Q: What does r2SCAN+rVV10 give for the reaction Ti-O + NH3 → Ti-NH2 + H-O of one molecule with one Ti-O bond in TiSi2O6 in non-crystalline form (attack at Ti with 4 O nearest neighbors, breaking a typical 1.79 Å bond to O, which has 1 Si and 1 Ti as neighbors and a bond angle of 129°) (remark: a learned potential made the glass; other bonds change too)?
A: The zero-point vibrational energy correction for the pre-reactive complex with respect to the separated molecule and glass is 0.12 eV.

Q: What does r2SCAN+rVV10 give for the reaction Si-CH3 + HBr → Si-Br + CH4 of one molecule with one Si-CH3 bond in hydrogenated a-SiC containing 42 atom % H (Si40C44H60 supercell) (at one 1.89 Å bond picked as typical, with the attacked Si bonded to 3 C and 1 Si, and the leaving C to 3 H and 1 Si at angles of 107°, 107° and 119° to the bond) (remark: the glass is a bond-switching model)?
A: The zero-point vibrational energy correction for the pre-reactive complex with respect to the separated molecule and glass is 0.03 eV and the ZPE correction to the reaction energy (relative to the free gas and the empty glass, by-product removed to the gas phase) is 0.07 eV.

Q: What does r2SCAN+rVV10 give for the reaction P-O + CH3OH → P-OCH3 + H-O of one molecule with one P-O bond in BPSG dielectric containing three boron and two phosphorus atoms per 14 silicon atoms (represented by Si28B6P4O75) (at one 1.58 Å bond between the attacked P (bonded to 4 O) and the leaving O (bonded to 1 P and 1 Si, bond angle 137°), selected for its low transition state) (remark: the glass is a bond-switching model)?
A: The zero-point vibrational energy correction for the pre-reactive complex with respect to the separated molecule and glass is 0.07 eV and the ΔZPE of reaction (vs. free molecule + bare glass) is 0.07 eV.

Q: What does r2SCAN+rVV10 give for the reaction Zn-O + H2O → Zn-OH + H-O of one molecule with one Zn-O bond in ZnSnO3 in non-crystalline form (at one 1.98 Å bond picked for a low product, with the attacked Zn bonded to 5 O, and the leaving O to 2 Zn and 2 Sn at angles of 94°, 102° and 108° to the bond) (remark: a learned potential made the glass)?
A: The zero-point vibrational energy correction for the pre-reactive complex with respect to the separated molecule and glass is 0.13 eV.

Task: estimate the r2SCAN+rVV10 result for the reaction Mg-O + H2 → Mg-H + H-O of one molecule with one Mg-O bond in MgSiO3 in non-crystalline form (one Mg–O bond (1.91 Å, chosen for a low saddle-point energy), Mg under attack 5-fold coordinated by O, leaving O shared by 1 Si and 2 Mg at 88° and 170° to the bond) (remark: a learned potential made the glass; other bonds change too).
Answer: zero-point vibrational energy correction for the pre-reactive complex with respect to the separated molecule and glass 0.08 eV

Q: What does r2SCAN+rVV10 give for the reaction Si-O + HCl → Si-Cl + H-O of one molecule with one Si-O bond in compacted amorphous SiO2 (a single typical 1.62 Å bond between the attacked Si (bound to 4 O) and the leaving O (bound to 2 Si, bond angle 137°)) (remark: the glass is a bond-switching model)?
A: The zero-point vibrational energy correction for the pre-reactive complex with respect to the separated molecule and glass is 0.07 eV and the ΔZPE of reaction (vs. free molecule + bare glass) is 0.15 eV.